At the r2SCAN+rVV10 level, a surface As atom (bonded to 3 Ga, and to Mo of the adsorbate; 0.3 Å below the adsorbate-free surface's top heavy atom) beside the adsorbed product of the step MoO2Cl2 → MoO2Cl* + Cl* on bare GaAs(110) (coverage 0.74 per nm²) (remark: the product may have lower forms) shows an As-Ga bond length (min) of 2.50 Å, a longest As–Ga bond length of 2.63 Å and an interatomic distance of the As-Mo bond (substrate to adsorbate) of 2.46 Å.